Calculated properties

| Compound | Symmetry | System | Method | Calculated band gap E$_{g}$ [eV] |
|---|---|---|---|---|
| CuSn2 | C2/m | on the lattice of AgSn2 | hybrid DFT (HSE06) | 0.00 |
| Co$_{2}$NiGe$_{2}$ | R3m | - | HSE12 | 0.00 |
| AgBiSTe | R3m | - | hybrid DFT (HSE06) | 1.06 |
| LaBi$_{4}$AgS$_{8}$ | R3m | at the lattice parameters of LaIn$_{4}$AgS$_{8}$ | LAK | 1.79 |